Simulation summary

IrRhP4 [Pc]
functional: SevenNet-l3i5 (machine-learned potential)
volume: 15.4 Å³/atom

orthorhombic CdPb4S5 [Immm], (001) facet, 10.3 Å thin film
functional: HSE12s
electron affinity: 4.21 eV

tetragonal ZnMg2N2 [I4/mmm], (100) facet, 9.4 Å thin film
functional: PBEsol
calculated band gap: 0.00 eV

tetragonal NiPt2 [I4/mmm], (100) facet, 5.4 Å thin film
functional: MEAM (force field)
surface energy: 1.54 J/m2

Ca3MgS3O [Amm2]
functional: mBJ
hole mass (harmonic mean over directions): 0.879 m_e

monoclinic Ga2Te2BrI [Cm], neutral vacancy on the bromine sublattice (V_Br), 36 atoms/cell
functional: r²SCAN+D3(BJ)
mean outward shift of the defect site's first shell of neighbours: -0.075 Å
largest shift of a host atom: 0.141 Å

trigonal Bi2ZnO6 [P-31m], neutral vacancy on the oxygen sublattice (V_O), 27 atoms per supercell, pure elements as reference
functional: PBEsol
formation energy: 0.45 eV

HfRhAs, (10-10) film, about 11 Å thick (on the ordered crystal's own axes)
functional: PBEsol+DMFT
largest lasting moment of a d shell in the paramagnet: 0.094 μB
largest instantaneous moment of a d shell: 1.222 μB
mass enhancement of the quasiparticles: 1.069

Al3NAsSb [Cm], neutral Al vacancy (site 1 of 6), 36-atom cell
functional: PBEsol
density of states within about 0.4 eV of the Fermi level: 0.197 states/eV per atom

CN [Pnnm]
functional: HSE06
calculated widest gap near the Fermi level: 5.359 eV
calculated gap between filled and empty levels: 5.359 eV

chalcopyrite cadmium silicon diarsenide, scandium-on-cadmium substitution (Sc_Cd), 1 of 8 replaced
functional: r²SCAN
lattice constant a: 5.951 Å
lattice constant c: 10.87 Å
mean distance from the doped site to its 4 nearest neighbours: 2.646 Å
change in volume per atom: 0.442 %

triclinic W2Ta2S7Te [P1], neutral vacancy on the tantalum sublattice (V_Ta) (6-fold site), 24 atoms per supercell, pure elements as reference
functional: rVV10
remark: doubtful: it relaxed to a cell whose proportions differ from the given one's by over 8%
formation energy: 5.49 eV

rhombohedral CoIr [R-3m], (10-11) facet, 6.8 Å thin film
functional: HSE12
remark: doubtful: the cells may be in different spin or electronic states, so their differences needn't come from the stated change
net magnetic moment: 1.08 μB/atom

rhombohedral PtSn2S6 [R-3], sheet, 1L
functional: HSE06+D3
cleavage energy: 0.23 J/m2

triclinic In3Rh2La3 [P-1]
functional: r²SCAN
density of states within about 0.4 eV of the Fermi level: 0.515 states/eV per atom

trigonal NiCoFeMn [P3m1]
functional: r²SCAN
remark: doubtful
lowest optical phonon at the zone centre (negative if imaginary): -98.53 cm⁻¹

hexagonal Pt6CaB2 [P6/mmm], (10-11) facet, 10.8 Å thin film
functional: PBEsol
work function: 5.13 eV

CaSr2I6, neutral vacancy on the strontium sublattice (V_Sr) in a sheet, 45 atoms/cell
functional: LDA
electron affinity: 6.31 eV

trigonal MnSrTeO6 [P312], (11-20) facet, 7.6 Å thin film
functional: BEEF-vdW
ionization energy: 5.98 eV

AlB2-type yttrium disilicide, (10-11) facet, 13.1 Å thin film
functional: HISS
calculated band gap: 0.00 eV
measured: bulk YSi2 (phase not stated): band gap = 0 eV (metallic, no gap)

monoclinic AlIn2Sb3 [Cm]
functional: HSE12s+SOC
calculated band gap: 0.00 eV

Rh8Ru, (100) film, ~8 Å thick ({110} of the parent cubic lattice), outermost Rh replaced by Co
functional: r²SCAN
remark: doubtful
density of states within about 0.2 eV of the Fermi level: 1.141 states/eV per atom

tetragonal elemental silicon [P4_32_12]
functional: BEEF-vdW
calculated band gap: 1.25 eV
measured: Si (diamond structure, Fd-3m): band gap = 1.12 eV

In3GaAl8As12 [Cm]
functional: r²SCAN
remark: doubtful
mean electron effective mass: 0.11 m_e

monoclinic Zn6STe5 [Pm], mercury-on-zinc substitution (Hg_Zn) (site 5 of 6), 1 of 12 replaced
functional: r²SCAN
substitution energy: 0.97 eV

A15 Mo3Al [Pm-3n]
functional: PBEsol
density of states within about 0.4 eV of the Fermi level: 0.436 states/eV per atom

Sc3InGaN5 [R3m], Cd substituting for In, 1 in 4
functional: PBEsol
substitution energy: 1.58 eV

tetragonal GaIn2As2Sb [I-4m2], (100) facet, 6.4 Å thin film
functional: MACE-MPA-0 (machine-learned potential)
surface energy: 0.45 J/m2

tetragonal NbK2FrO4 [I-42m], (100) facet, 13.0 Å thin film
functional: PBEsol
electron affinity: 2.34 eV

La2Cu2O5 [P42/m], Zr substituting for La, 1 in 8
functional: r²SCAN+SOC
density of states within about 0.4 eV of the Fermi level: 0.356 states/eV per atom

monoclinic Cd4S3Te [Pm], neutral sulfur antisite on the tellurium site (S_Te), 32 atoms/cell
functional: DD-RSH-CAM
calculated widest gap near the Fermi level: 1.825 eV
calculated gap between filled and empty levels: 1.825 eV

rhombohedral BiSn3Au3 [R-3], (0001) facet, 12.1 Å thin film
functional: TM
density of states within about 0.2 eV of the Fermi level: 0.555 states/eV per atom